Computed values

Within r2SCAN, SrY2Te4 (space group P2/m) is found to have an atomic volume of 37.1 Å3/atom.

Within vdW-DF-cx, CsKAgSb (space group P2_1/m) ((001)-plane biaxial strain: -3.6%) is found to have an atomic volume of 35.7 Å3/atom.

Zn2Sn2Bi2PAs (space group P1) was studied in PBEsol, where its atomic volume equals 28.3 Å3/atom.

ScNiCuAl (space group F-43m) was studied in r2SCAN, where its atomic volume equals 14.1 Å3/atom.

Within SevenNet-0 (machine-learned potential), Nb2TiMo (space group Fm-3m) is found to have an atomic volume of 17.2 Å3/atom.

AuPd2 (space group Fm-3m) was studied in HSE12, where its atomic volume equals 19.4 Å3/atom.

Within r2SCAN, TiAg2 (space group Cmcm) (remark: not the ground state) is found to have an atomic volume of 16.8 Å3/atom.

Within optB88-vdW, WMoPt4 (space group P4/mmm) is found to have an atomic volume of 15.6 Å3/atom.